Computed values

[DFT (r2SCAN)] Zr5Ga3 (No. 193), neutral Ga vacancy, in the gallium-rich limit: unrelaxed defect formation energy = 3.34 eV, Δμ_tot = -1.8 μ_B
[r2SCAN+rVV10] Ba2CaSnSe4 (P2/m), neutral Ca vacancy, Ca-rich: unrelaxed defect formation energy = 6.74 eV, Δμ_tot = 0.0 μ_B
[DFT (r2SCAN)] Rb2W3O9(TeO3) (P31c), neutral O vacancy, site 6c at 0.13 0.26 0.88, O-rich: unrelaxed defect formation energy = 3.81 eV, Δμ_tot = 0.0 μ_B
[DFT (r2SCAN)] Heusler ScNi2Sn, neutral Ni vacancy, in the nickel-rich limit: unrelaxed defect formation energy = 0.19 eV, Δμ_tot = 0.0 μ_B
[DFT (r2SCAN)] ScZrN2 (No. 123), neutral Sc vacancy, in the scandium-rich limit: unrelaxed defect formation energy = 5.21 eV, Δμ_tot = 0.0 μ_B
[DFT (r2SCAN)] LiNb3O8 (No. 14), neutral Li vacancy, in the lithium-rich limit: unrelaxed defect formation energy = 6.37 eV, Δμ_tot = 1 μ_B
[r2SCAN+rVV10] AuAl5Te8 (P-42m), neutral Au vacancy, Au-rich: unrelaxed defect formation energy = 0.44 eV
[r2SCAN+rVV10] PdCr2Te4 (No. 227), neutral Te vacancy, in the tellurium-rich limit: unrelaxed defect formation energy = 2.74 eV, Δμ_tot = 0.9 μ_B
[DFT (r2SCAN)] LaTa3O9 (No. 62), neutral La vacancy, in the lanthanum-rich limit: unrelaxed defect formation energy = 16.43 eV, Δμ_tot = 1 μ_B
[DFT (r2SCAN)] Zr2Al4C5 (R-3m), neutral C vacancy, site 6c at 0 0 0.14, C-rich: unrelaxed defect formation energy = 0.87 eV, Δμ_tot = 0.0 μ_B
[DFT (r2SCAN)] L12 CrPt3, neutral Pt vacancy, in the platinum-rich limit: unrelaxed defect formation energy = 1.73 eV, Δμ_tot = 0.9 μ_B
[DFT (r2SCAN)] CuAl2-type Zr2Ni, neutral Zr vacancy, in the zirconium-rich limit (remark: ends as Ni on Zr's site beside a vacancy of Ni): unrelaxed defect formation energy = 3.28 eV, Δμ_tot = 0.0 μ_B